VNi2Pt [I-4m2]
functional: DFT (r2SCAN)
real part ε$_1$ of the complex permittivity for 633 nm light: 13
imaginary part of the dielectric constant at a wavelength of 633 nm: 49

monoclinic Pd$_7$Te$_3$ [C2/m]
functional: DFT (r2SCAN)
real part ε$_1$ of the complex permittivity for 633 nm light: -5.4
imaginary part of the dielectric constant at a wavelength of 633 nm: 19

Ca4InSi [C2/c]
functional: DFT (r2SCAN)
real part ε$_1$ of the complex permittivity for 633 nm light: -6.6
imaginary part of the dielectric constant at a wavelength of 633 nm: 13

tetragonal Ni$_9$LaGe$_4$ [I4/mcm]
functional: DFT (r2SCAN)
real part ε$_1$ of the complex permittivity for 633 nm light: -2.7
imaginary part of the dielectric constant at a wavelength of 633 nm: 17

orthorhombic Pd$_8$Ti$_2$P [Immm]
functional: DFT (r2SCAN)
real part ε$_1$ of the complex permittivity for 633 nm light: 7.2
imaginary part of the dielectric constant at a wavelength of 633 nm: 32

orthorhombic Ga$_6$Cu$_6$Zr [Immm]
functional: DFT (r2SCAN)
real part ε$_1$ of the complex permittivity for 633 nm light: -0.14
imaginary part of the dielectric constant at a wavelength of 633 nm: 22

monoclinic Al$_2$GaAu$_8$ [C2/m]
functional: DFT (r2SCAN)
real part ε$_1$ of the complex permittivity for 633 nm light: -12
imaginary part of the dielectric constant at a wavelength of 633 nm: 23

monoclinic AuYCaSe$_3$ [P2$_1$/m]
functional: DFT (r2SCAN)
real part ε$_1$ of the complex permittivity for 633 nm light: 9.1
imaginary part of the dielectric constant at a wavelength of 633 nm: 2.3

PuRuAsH2 [Cmcm]
functional: DFT (r2SCAN)
real part ε$_1$ of the complex permittivity for 633 nm light: 3.3
imaginary part of the dielectric constant at a wavelength of 633 nm: 16

Hf3Cu2In3 [P-62m]
functional: DFT (r2SCAN)
real part ε$_1$ of the complex permittivity for 633 nm light: 0.30
imaginary part of the dielectric constant at a wavelength of 633 nm: 23

tetragonal Al$_3$Pt$_4$Y$_2$Ge [P-4m2]
functional: DFT (r2SCAN)
real part ε$_1$ of the complex permittivity for 633 nm light: -5.9
imaginary part of the dielectric constant at a wavelength of 633 nm: 13

BaCa5Zn4 [P4/mmm]
functional: DFT (r2SCAN)
real part ε$_1$ of the complex permittivity for 633 nm light: -5.3
imaginary part of the dielectric constant at a wavelength of 633 nm: 8.5

tetragonal NiCuTe$_2$ [P-4m2]
functional: r2SCAN+rVV10
real part ε$_1$ of the complex permittivity for 633 nm light: -6.0
imaginary part of the dielectric constant at a wavelength of 633 nm: 5.5

monoclinic InPt$_2$La$_6$ [C2/m]
functional: DFT (r2SCAN)
real part ε$_1$ of the complex permittivity for 633 nm light: -5.5
imaginary part of the dielectric constant at a wavelength of 633 nm: 23

monoclinic Pt$_2$Sr$_3$P$_4$ [C2/m]
functional: DFT (r2SCAN)
real part ε$_1$ of the complex permittivity for 633 nm light: 7.5
imaginary part of the dielectric constant at a wavelength of 633 nm: 9.2

tetragonal RuNi$_2$YB [P4/mmm]
functional: DFT (r2SCAN)
real part ε$_1$ of the complex permittivity for 633 nm light: 5.5
imaginary part of the dielectric constant at a wavelength of 633 nm: 30

orthorhombic Sn$_4$Pd$_4$Y$_3$ [Immm]
functional: DFT (r2SCAN)
real part ε$_1$ of the complex permittivity for 633 nm light: -1.5
imaginary part of the dielectric constant at a wavelength of 633 nm: 15

monoclinic InMg$_2$Ge [P2$_1$/m]
functional: DFT (r2SCAN)
real part ε$_1$ of the complex permittivity for 633 nm light: 2.5
imaginary part of the dielectric constant at a wavelength of 633 nm: 38

Cu2ZnSnTe3Se [Cm]
functional: r2SCAN+rVV10
real part ε$_1$ of the complex permittivity for 633 nm light: 9.0
imaginary part of the dielectric constant at a wavelength of 633 nm: 4.1

tetragonal InZn$_2$Pd$_4$Zr [P4/mmm]
functional: DFT (r2SCAN)
real part ε$_1$ of the complex permittivity for 633 nm light: 1.9
imaginary part of the dielectric constant at a wavelength of 633 nm: 11

cubic Mg$_6$Ba$_4$F$_{19}$ [I23]
functional: DFT (r2SCAN)
real part ε$_1$ of the complex permittivity for 633 nm light: 1.4
imaginary part of the dielectric constant at a wavelength of 633 nm: 0.68

hexagonal Mg$_5$Y [P6/mmm]
functional: DFT (r2SCAN)
real part ε$_1$ of the complex permittivity for 633 nm light: -12
imaginary part of the dielectric constant at a wavelength of 633 nm: 26

monoclinic ThY$_2$Rb$_3$S$_6$ [C2/m]
functional: r2SCAN+rVV10
real part ε$_1$ of the complex permittivity for 633 nm light: 3.6
imaginary part of the dielectric constant at a wavelength of 633 nm: 0.13

tetragonal AuIr$_2$Zr$_2$ [P4/mbm]
functional: DFT (r2SCAN)
real part ε$_1$ of the complex permittivity for 633 nm light: 3.2
imaginary part of the dielectric constant at a wavelength of 633 nm: 20

AuBe5-type ZrNi5 [F-43m]
functional: DFT (r2SCAN)
real part ε$_1$ of the complex permittivity for 633 nm light: -11
imaginary part of the dielectric constant at a wavelength of 633 nm: 25

tetragonal Zn$_3$MoHf$_4$ [P4/mmm]
functional: DFT (r2SCAN)
real part ε$_1$ of the complex permittivity for 633 nm light: 4.9
imaginary part of the dielectric constant at a wavelength of 633 nm: 22

orthorhombic Al$_2$MoSc [Immm]
functional: DFT (r2SCAN)
real part ε$_1$ of the complex permittivity for 633 nm light: 8.6
imaginary part of the dielectric constant at a wavelength of 633 nm: 26

tetragonal RaLiPo$_2$ [P4/nmm]
functional: r2SCAN+rVV10
real part ε$_1$ of the complex permittivity for 633 nm light: 2.7
imaginary part of the dielectric constant at a wavelength of 633 nm: 0.85

monoclinic BiRhAs [P2$_1$/c]
functional: DFT (r2SCAN)
real part ε$_1$ of the complex permittivity for 633 nm light: 19
imaginary part of the dielectric constant at a wavelength of 633 nm: 26

Ba2SiS [Cmcm]
functional: r2SCAN+rVV10
real part ε$_1$ of the complex permittivity for 633 nm light: 6.2
imaginary part of the dielectric constant at a wavelength of 633 nm: 4.4

Ti2CN [P4/mmm]
functional: DFT (r2SCAN)
real part ε$_1$ of the complex permittivity for 633 nm light: 2.4
imaginary part of the dielectric constant at a wavelength of 633 nm: 6.9

tetragonal Ir$_3$NiCa$_2$As$_4$ [P-4m2]
functional: DFT (r2SCAN)
real part ε$_1$ of the complex permittivity for 633 nm light: -3.8
imaginary part of the dielectric constant at a wavelength of 633 nm: 11